{"compound": "Zn2SnO4 (P4122) with Al on 12.5% of the Zn sites (3.1×10²¹ cm⁻³)", "system": "periodic array of neutral dopants, site beside 6 O, at the undoped r2SCAN lattice, no spin-orbit coupling", "method": "TASK on r2SCAN geometries", "remark": "not checked against measurements", "shift of the conduction band edge on doping (aligned at the host's cores) [eV]": -0.252, "spectral weight kept by the conduction band edge [%]": 99, "share of the conduction band edge on Al [%]": 1.7}
{"compound": "bare Ir(111) surface", "system": "F atom (bonded to Ta; 3.1 Å above the adsorbate-free surface's top heavy atom; one of 2 alike) of intact adsorbed TaF5, surface coverage 0.98 nm⁻²", "method": "PBEsol ΔSCF on r2SCAN+rVV10 geometries", "remark": "its lab check passed, but had no case like this", "core-level F 1s binding energy (from the Fermi level, calibrated to one measured line) [eV]": 684.43}
{"compound": "4H-SiC(000-1) terminated by one H per top-layer C atom, after adsorption of 24.4 O nm⁻²", "system": "reaction O(g) → O(surface), 0.98 nm² surface cell", "method": "RPBE//r2SCAN+rVV10", "remark": "r2SCAN+rVV10 missed its lab check on metals; a rebuilt layer, which a real surface needn't reach; on the hexagonally stacked one of this polytype's two terraces", "mean reaction energy (from zero up to this coverage) [eV]": -5.73}
{"compound": "a-GaZnO (Ga:Zn = 1:1)", "system": "O atom (bonded to 2 Ga and 1 Zn at 1.82 to 1.91 Å), pristine, quenched model 5", "method": "r²SCAN", "remark": "such values missed their lab check; a learned potential made the glass", "quadrupole coupling C_Q of ¹⁷O [MHz]": 5.10, "field-gradient asymmetry η": 0.27}
{"compound": "tetragonal PbTiO3", "system": "chromium-on-lead substitution", "method": "DD-RSH-CAM", "remark": "this charge state isn't settled", "distance from the Cr atom to its nearest neighbour, O (charge -2) [Å]": 1.97, "displacement of the Cr atom from the lattice site (charge -2) [Å]": 1.13}
{"compound": "monoclinic (P21/c) Hf0.5Zr0.5O2 with Ge on 6.25% of the cation sites and Ce on 6.25% of the cation sites", "system": "stress-free, one quasi-random Hf14Zr14Ge2Ce2O64 cell", "method": "GGA-PBEsol", "remark": "not checked against measurements", "mean optical permittivity": 5.25}
{"compound": "bare a-Al2O3", "system": "C atom (bonded to H and 2 C; C-C 1.39 Å) of intact adsorbed pyridine, surface coverage 0.90 nm⁻²", "method": "r2SCAN on r2SCAN+rVV10 geometries", "remark": "one small patch, and a learned potential made the glass; a bond of the surface opens", "Bader charge of C (ground state) [e]": 0.01}
{"compound": "galena (PbS)", "space_group": "Fm-3m", "system": "Ru on Pb's site", "method": "r2SCAN+rVV10", "distance from the Ru atom to its nearest neighbour, S (charge +3) [Å]": 2.43, "displacement of the Ru atom from the lattice site (charge +3) [Å]": 0.00, "distance from the Ru atom to its nearest neighbour, S (charge +2) [Å]": 2.46, "displacement of the Ru atom from the lattice site (charge +2) [Å]": 0.01, "distance from the Ru atom to its nearest neighbour, S (charge +1) [Å]": 2.47, "displacement of the Ru atom from the lattice site (charge +1) [Å]": 0.02}
{"compound": "reaction Cu(hfac)(vtms)* → Cu(CF3C(O)CC(CF3)O)(vtms)* + H* on Al/Cu-terminated θ-CuAl2(101)", "system": "hfac: hexafluoroacetylacetonate, vtms: vinyltrimethylsilane, SiC5H12", "method": "harmonic transition-state theory on RPBE//rev-vdW-DF2", "remark": "a bond is so stretched that an adsorbate may be little more than its pieces; a much lower path may exist", "log10 of the backward rate constant in s⁻¹ (300 °C, per site at unit coverages)": 3.6}
{"compound": "sinoite (Si2N2O)", "system": "fluorine-on-oxygen substitution, total magnetization (μB): 0 for q = +1, 1 for q = 0", "method": "DD-r2SCAN", "remark": "one charge is never the lowest (negative U)", "transition level above valence band (+1/0) [eV]": 5.27, "transition level below conduction band (+1/0) [eV]": 2.78}
{"compound": "Si-I", "system": "complex of sulfur on a lattice site and oxygen in an interstitial position, overall spin moment 1 μB when the defect charge is +1, 0 μB when it is 0, metastable arrangement when it is 0", "method": "HSE", "transition level above valence band (+1/0) [eV]": 1.02, "transition level below conduction band (+1/0) [eV]": 0.12}
{"compound": "overall Mo(s) deposition reaction from Mo(C6H6)2(g) and 6 NH3(g), releasing C6H6(g), 6 HCN(g) and 9 H2(g)", "method": "RPBE//rev-vdW-DF2", "remark": "this method missed its lab check, putting depositions too far uphill", "electronic reaction energy [eV]": 10.38, "reaction free energy with each gas at 1 bar (200 °C) [eV]": 2.32, "reaction free energy with each gas at 1 bar (300 °C) [eV]": 1.08, "reaction free energy with each gas at 1 bar (400 °C) [eV]": -0.19}
{"compound": "Mo2C", "space_group": "Pbcn, orthorhombic", "system": "bismuth diffusing by the vacancy mechanism, on the Mo site, paired with a V_Mo, axes a < c < b", "method": "r²SCAN", "remark": "not checked against measurements; activation energies built on it missed their lab check", "migration barrier (along [001]) [eV]": 4.79, "upper bound on the migration barrier (in all three dimensions) [eV]": 4.97, "top of the highest hop in which the guest moves (above the lowest guest-vacancy pair) [eV]": 4.40}
{"compound": "near-interface N_O plus H in an a-SiO2/a-InGaZnO4 stack", "system": "6.3 Å into the a-InGaZnO4 from interface 2", "method": "HSE", "remark": "one site in one model; a metastable level; the glass itself may hold the carrier; the passivant doesn't stay bonded at the defect; includes a wider rearrangement of the stack; an unsure charge correction; this method missed its lab check", "transition level above valence band of amorphous InGaZnO4 (+6/+5) [eV]": 2.09, "transition level above valence band of amorphous InGaZnO4 (+5/+4) [eV]": 1.95, "transition level above valence band of amorphous InGaZnO4 (+4/+3) [eV]": 1.95, "transition level above valence band of amorphous InGaZnO4 (+3/+2) [eV]": 1.86}
{"compound": "fluorinated wurtzite ZnO(10-10) (F coverage 11.9 nm⁻²)", "system": "F atom (bonded to Mo; one of 3 alike) of intact adsorbed MoF6, surface coverage 0.75 nm⁻²", "method": "r2SCAN on r2SCAN+rVV10 geometries", "remark": "the surface is metastable, as it has a lower form; partly dissociated, with a bond stretched by over 18%; at best metastable, as a reacted form is lower; a bond of the surface opens", "Bader charge of F (ground state) [e]": -0.55, "range of the initial-state F 1s shifts over the like atoms (highest less lowest) [eV]": 0.56}
{"compound": "α-cristobalite SiO2(101) surface with 4.9 single silanol groups/nm²", "system": "reaction Al-O-H* + GaMe3 → Al-O-GaMe2* + CH4 (next cycle's ligand exchange; following O-H* + AlMe3 → O-AlMe2* + CH4 and then O-AlMe2* + H2O → O-AlMe(OH)* + CH4 and then O-AlMe(OH)* + H2O → O-Al(OH)2* + CH4; the grafted Al is bonded to one O and one OH of the surface), 1.63 nm² supercell", "method": "r2SCAN+rVV10", "remark": "the reference surface relaxed to a lower form; the starting fragment isn't quite the equation's; charges from the smooth valence density", "Bader charge of the reacting Ga atom at the transition state [e]": 1.39, "Bader charge of the reacting C atom at the transition state [e]": -0.46}
{"compound": "S-treated OSi2≡Si dangling bond near the interface of the HfO2/SiO2 bilayer on Si(001)", "system": "0.5 Å deep in Si, interface 4, bottom Si(001)/SiO2 interface", "method": "HISS", "remark": "one site in one model; the site was built around H, so may be tight; a lower structure may be missing; the passivant also bonds to other atoms; its rebonding leaves an atom further out short of a bond; not checked against measurements", "binding energy (positive if bound) relative to a free S atom (charge +1 before and after) [eV]": 3.75, "binding energy (positive if bound) relative to a free S atom (charge 0 before and after) [eV]": 3.77, "binding energy (positive if bound) relative to a free S atom (Fermi level at the VBM of Si) [eV]": 3.75}
{"compound": "gas-phase protolysis Rh(acac)(cod) + CH3CH(CH3)OH → Rh(CH3CH(CH3)O)(cod) + Hacac", "system": "Hacac: acetylacetone (enol), acac: acetylacetonate, cod: 1,5-cyclooctadiene", "method": "PBE0-D3(BJ)//ωB97X-D3(BJ)", "remark": "the same calculation in ωB97M-V missed its lab check on transition metals' reaction enthalpies", "reaction enthalpy at 298 K [kJ/mol]": 117.6}
{"compound": "H3PO4-mediated Sn–O bond scission in aqueous Sn(OH)3-OSn(OH)2CH3 (a molecular model of a tin-oxo photoresist)", "system": "pathway with the entering group first bound to the metal, at 1 M etchant with 3 more explicit waters", "method": "ωB97M-V/SMD//B3LYP-D4", "remark": "this method missed its lab check; rough, as its top isn't a saddle; the metal has fewer neighbors than in many solids, so may react far more easily than its film; the metal may hold too few waters; ωB97M-V's barriers on metals are below measured ones; forms with a further bridge, which can be much lower, were left out", "Gibbs energy barrier at 25 °C (largest rise from the reactants or any minimum reached first) [kJ/mol]": 44.1, "log10 of the Eyring rate per bond in s⁻¹ (25 °C, 1 mol/L of etchant)": 5.1}
{"compound": "a-InGaO (In:Ga = 1:1)", "system": "O atom (bonded to 3 In and 1 Ga at 1.94 to 2.38 Å), pristine, quenched model 6", "method": "HSE06 on r2SCAN geometries", "remark": "such values missed their lab check; a learned potential made the glass", "quadrupole coupling C_Q of ¹⁷O [MHz]": -2.14}
{"compound": "clean Ge(100)-p(2×2) with buckled dimers", "system": "surface Ge atom (bonded to H and 3 Ge; 0.7 Å below the adsorbate-free surface's top heavy atom) beside intact adsorbed SiH3(NiPr2), surface coverage 0.78 nm⁻²", "method": "r2SCAN on r2SCAN+rVV10 geometries", "Bader charge of Ge (ground state) [e]": 0.12, "Bader charge of Ge (with the core hole, counting its charge) [e]": -0.12}
{"compound": "H2PO4⁻-mediated Si–N bond breaking in the Si(NH2)2F-NHSiH3 cluster model of silicon nitride in water", "system": "3 added explicit waters, c(etchant) = 1 mol/L, along the associative path", "method": "LC-ωPBE-D3(BJ)/SMD//B3LYP-D4", "remark": "this method missed its lab check; probably overstates the barrier, as another protonated group would leave first; rough, as its top isn't a saddle; B3LYP-D4 and ωB97M-V disagree, so the saddle may be misplaced; ωB97M-V's Si-N barriers are far below those from measured etch rates", "Gibbs energy barrier at 25 °C (largest rise from the reactants or any minimum reached first, even off the path) [kJ/mol]": 72.9, "log10 of the Eyring rate per bond in s⁻¹ (25 °C, 1 mol/L of etchant)": 0.0}
{"compound": "wurtzite AlN", "space_group": "P63mc", "system": "Zn on Al's site next to a vacancy of N, charge +1, spin 1/2, about Cs symmetry, nucleus: Zn with 3 N at 1.95 to 1.97 Å, part of the defect, 3.38 Å from the atom with the most spin", "method": "HSE", "remark": "the isotropic part lacks core polarization", "isotropic ⁶⁷Zn hyperfine coupling a [MHz]": 0.36, "axial ⁶⁷Zn hyperfine coupling b (A∥ = a + 2b) [MHz]": 4.85}
{"compound": "wurtzite AlN co-doped with Zn (16.7% of cation sites) and Ti (16.7% of cation sites)", "system": "biaxially strained (-1%) (0001) film, single Al32Zn8Ti8N48 SQS, coherent polarization reversal through the layered hexagonal phase", "method": "r2SCAN+rVV10", "remark": "this method missed its lab check; real films switch at far lower fields", "intrinsic coercive field from the path's steepest slope (forward) [MV/cm]": 32.9, "intrinsic coercive field from the path's steepest slope (backward) [MV/cm]": 32.2}